Within r2SCAN, Pd1 Pt4 Sb2 (P4/mmm) is found to have a reflectance (λ = 450 nm) of 57 %, a reflectance (λ = 550 nm) of 61 %, a reflectance (λ = 633 nm) of 58 % and a reflectance (λ = 650 nm) of 58 %.

Ag2 Si2 Tb1 (I4/mmm) was studied in r2SCAN, where its G-modulus equals 59.9 GPa, its Young's modulus of elasticity equals 152 GPa, its lateral contraction ratio ν equals 0.26, its density ρ equals 7.79 g/cm^3, its B equals 107 GPa and its universal elastic anisotropy index equals 0.12.

Within r²SCAN+rVV10 shifted to the HSE06 gap, CuTiPSe5 (P-1) is found to have a calculated absorption edge offset above Eg of 0.06 eV, an energy at which direct absorption first reaches 10 per micrometre of 1.82 eV, a linear absorption coefficient (direct transitions, 589 nm) of 16 per μm and a theoretical maximum power conversion efficiency of a 0.5 μm thick solar cell from direct absorption of 21.7 %.

Within r²SCAN+rVV10, Ag2 K2 Np1 Se4 (C2/m) is found to have an energy offset ΔE to the next same-spin valence band of 0.41 eV.

Ge2 Mg2 Rh1 (P4/mbm) was studied in r2SCAN, where its N(EF) equals 0.18 per eV per atom.

C₁₄H₁₀CoN₆O₄ (Cc) was studied in r²SCAN+rVV10, where its n-type DOS effective mass equals 20 m_e, its Nc at room temperature equals 2.2e+21 cm^-3, its separation between the lowest conduction band and the next one of the same spin equals 0.59 eV, its density of states effective mass of holes equals 26 m_e, its 300 K effective density of valence-band states NV equals 3.2e+21 cm^-3 and its energy offset ΔE to the next same-spin valence band equals 0.01 eV.

Ag4 F10 Te1 (I4/m) was studied in r2SCAN, where its shortest Te–F distance equals 2.19 Å and its shortest Ag–F distance equals 2.30 Å.

Cu2 Sc1 Sn2 Y1 (P3m1) was studied in r2SCAN, where its reflectance (λ = 450 nm) equals 46 %, its reflectance (λ = 550 nm) equals 54 %, its reflectance (λ = 633 nm) equals 58 % and its reflectance (λ = 650 nm) equals 59 %.